{"formula": "MgNiTe2O6", "sg": "C2/c", "xc": "r2SCAN+U", "remark": "has imaginary modes", "most imaginary phonon frequency [cm-1]": -26, "highest phonon frequency [cm-1]": 809, "highest longitudinal phonon frequency at gamma [cm-1]": 809}
{"formula": "LiSbS2", "sg": "C2/c", "xc": "HSE06+SOC", "undoped conductivity over relaxation time (best conducting, 600 K) [×10¹⁸ per Ω m s]": 0.0015, "undoped conductivity over relaxation time (best conducting, 900 K) [×10¹⁸ per Ω m s]": 0.052, "undoped conductivity over relaxation time (second, 600 K) [×10¹⁸ per Ω m s]": 0.0011, "undoped conductivity over relaxation time (second, 900 K) [×10¹⁸ per Ω m s]": 0.040, "undoped conductivity over relaxation time (third, 600 K) [×10¹⁸ per Ω m s]": 0.00024, "undoped conductivity over relaxation time (third, 900 K) [×10¹⁸ per Ω m s]": 0.0079}
{"formula": "HoNiSi2", "sg": "Cmcm", "xc": "r2SCAN meta-GGA", "phonon energy below which half of the resistivity at 77 K lies [meV]": 14}
{"formula": "Lu2O3", "sg": "R-3c", "observed": "Lu2O3 (Ia-3): formation enthalpy = -1878.2 kJ/mol, or -3.8932 eV/atom (298.15 K)", "xc": "r2SCAN meta-GGA", "formation energy [eV per atom]": -3.8}